DFT results

r2SCAN meta-GGA run on MnFeAl2 (Pmm2) finished: occupation n_3d per Mn atom = 5.8, Mn 3d-band center vs. EF (occupied states) = -2.50 eV, occupation n_3d per Fe atom = 6.8, Fe 3d-band center vs. EF (occupied states) = -2.62 eV, occupation n_3p per Al atom = 2.5, Al 3p-band center vs. EF (occupied states) = -4.04 eV
r²SCAN+rVV10 run on Cs2KAg3As2 (R-3m) finished: occupation n_4s per As atom = 1.8, barycentre of the filled part of the As 4s band referenced to the valence band edge Ev = -9.66 eV, occupation n_4p per As atom = 4.4, barycentre of the filled part of the As 4p band referenced to the valence band edge Ev = -1.15 eV
r2SCAN meta-GGA run on ordered TiGa1.5Al0.5 (Cmmm) finished: occupation n_3d per Ti atom = 3.1, Ti 3d-band center vs. EF (occupied states) = -1.77 eV, occupation n_4s per Ga atom = 1.0, Ga 4s-band center vs. EF (occupied states) = -6.98 eV, occupation n_4p per Ga atom = 2.3, Ga 4p-band center vs. EF (occupied states) = -3.80 eV
r²SCAN+U run on CoTi4(PO4)6 (R-3) finished: occupation n_3d per Co atom = 7.1, barycentre of the filled part of the Co 3d band referenced to the valence band edge Ev = -2.62 eV, occupation n_3d per Ti atom = 1.9, barycentre of the filled part of the Ti 3d band referenced to the valence band edge Ev = -4.03 eV, occupation n_3p per P atom = 1.0, barycentre of the filled part of the P 3p band referenced to the valence band edge Ev = -5.32 eV
r²SCAN+U run on CuGa2O4 (I4_1/amd) finished: occupation n_2p per O atom = 5.0, barycentre of the filled part of the O 2p band referenced to the valence band edge Ev = -2.76 eV
r2SCAN meta-GGA run on FrGaGe (P-6m2) finished: occupation n_4s per Ga atom = 1.2, Ga 4s-band center vs. EF (occupied states) = -6.68 eV, occupation n_4p per Ga atom = 2.1, Ga 4p-band center vs. EF (occupied states) = -3.22 eV, occupation n_4s per Ge atom = 1.3, Ge 4s-band center vs. EF (occupied states) = -8.47 eV
r²SCAN+rVV10 run on Na3Y2ScSe6 (C2/m) finished: occupation n_4d per Y atom = 1.8, occupation n_3d per Sc atom = 1.6, occupation n_4p per Se atom = 4.9, barycentre of the filled part of the Se 4p band referenced to the valence band edge Ev = -1.81 eV
r2SCAN meta-GGA run on Sc5Zn4In (P4/mmm) finished: occupation n_3d per Sc atom = 2.1, Sc 3d-band center vs. EF (occupied states) = -1.57 eV, occupation n_3d per Zn atom = 9.9, Zn 3d-band center vs. EF (occupied states) = -7.27 eV, occupation n_5s per In atom = 1.2, In 5s-band center vs. EF (occupied states) = -5.96 eV
r²SCAN+U run on Ba4GdMn3O12 (R-3m) finished: occupation n_3d per Mn atom = 4.8, Mn 3d-band center vs. EF (occupied states) = -3.51 eV, occupation n_2p per O atom = 5.0, O 2p-band center vs. EF (occupied states) = -1.97 eV
r2SCAN meta-GGA run on Zn5Ga2Al (Pbam) finished: occupation n_3p per Al atom = 2.7, Al 3p-band center vs. EF (occupied states) = -4.78 eV
r2SCAN meta-GGA run on Zr2PdZn6 (P-3m1) finished: occupation n_4d per Zr atom = 3.6, Zr 4d-band center vs. EF (occupied states) = -1.74 eV, occupation n_4d per Pd atom = 9.4, Pd 4d-band center vs. EF (occupied states) = -3.53 eV, occupation n_3d per Zn atom = 10, Zn 3d-band center vs. EF (occupied states) = -7.52 eV
r²SCAN+U run on Ni2TiO4 (Fd-3m) finished: occupation n_3d per Ni atom = 8.2, barycentre of the filled part of the Ni 3d band referenced to the valence band edge Ev = -2.78 eV, occupation n_3d per Ti atom = 2.0, barycentre of the filled part of the Ti 3d band referenced to the valence band edge Ev = -3.50 eV, occupation n_2p per O atom = 5.1, barycentre of the filled part of the O 2p band referenced to the valence band edge Ev = -3.31 eV